With PET-OMAD-S (machine-learned potential), we obtain for Ta2ZrMoC2 (P3m1, no. 156) an E_form of -0.5 eV atom⁻¹.
Calculations on CdZnSSe (R3m) with optB88-vdW yield an E_form of -0.7 eV atom⁻¹.
Calculations on YScGaN3 (P3m1, no. 156) with DFT-LDA yield an E_form of -1.5 eV atom⁻¹.
Calculations on ZnCdSn2O6 (R3, no. 146) with LAK (remark: doubtful: it includes the strain energy of another functional's geometry) yield an E_form of -1.8 eV atom⁻¹.
Calculations on CaCdOTe (Cmcm, no. 63) with rev-vdW-DF2 yield an E_form of -1.2 eV atom⁻¹.
Calculations on CaMg2As2 (P-3m1, no. 164) with DFT (PBE) yield an E_form of -0.9 eV atom⁻¹.
With DFT (PBE), we obtain for V3C2F (P-4m2, no. 115) an E_form of -0.6 eV atom⁻¹.
With r2SCAN meta-GGA, we obtain for Mn2GaAlIn2 (P4mm) (remark: not the ground state) an E_form of -0.1 eV atom⁻¹.